DFT results

Task: estimate the RPBE on r2SCAN geometries result for Mg on Mo's site in amorphous MoN (mean over sites) (remark: not checked against measurements; a learned potential made the glass; only 1 site gave a value; sites were chosen for an easy hop of the host's atom).
Answer: binding energy of the solute–V_Mo pair at neighbouring sites (positive = bound) 0.61 eV and ΔE$_a$ vs Mo self-diffusion, vacancy hop (barrier difference − binding) -1.60 eV